Computed values

According to r2SCAN+SOC, ZrPdGe in P21/m has a mean density of states in a window of roughly ±0.4 eV centred on EF of 0.324 states/eV per atom.
At the hybrid DFT (HSE06) level, tetragonal BaMg4Ge2Si in No. 123 shows a mean density of states in a window of roughly ±0.4 eV centred on EF of 0.120 states/eV per atom.
At the optPBE-vdW level, a neutral vacant Sc site (14-fold site) in rhombohedral Sc4Cu2GaAl in No. 166 (32-atom simulation cell) shows a mean density of states in a window of roughly ±0.4 eV centred on EF of 0.771 states/eV per atom.
According to HISS, Nb replacing In in Ti2InN MAX phase (1 out of 8) has a mean density of states in a window of roughly ±0.4 eV centred on EF of 0.350 states/eV per atom.